{"compound": "ZrNF", "space_group": "F-43m", "system": "-1% uniaxial strain along [001]", "method": "GW (G0W0 from PBE)", "calculated band gap Eg [eV]": 4.38}